Computed values

Calculations on La2 N1 Ni1 (Cmcm, #63) with r2SCAN yield a states at the Fermi level of 0.50 per eV per atom.
With r2SCAN, we obtain for Au1 Pd6 Te1 (Fm-3m, #225) a states at the Fermi level of 0.84 per eV per atom.
With r2SCAN, we obtain for Sc2CoNiAl4 (Amm2) a states at the Fermi level of 0.59 per eV per atom.
With r2SCAN+rVV10, we obtain for As1 La4 Se3 (Cmmm, #65) a states at the Fermi level of 0.49 per eV per atom.